Simulation summary

Formula	System	Theory	Remark	Gallium-71 quadrupolar coupling C_Q [MHz]
amorphous InGaZnO4	Ga atom (bonded to 4 O; 2.80 Å from the defect) at interstitial H (charge +1; as a hydroxyl; nearest metals Ga at 2.4 Å, In at 2.6 Å, Ga at 2.8 Å, Ga at 2.9 Å and Zn at 3.0 Å)	HSE06 on r²SCAN geometries	such values missed their lab check; a learned potential made the glass; includes a lasting rearrangement of the glass	23.1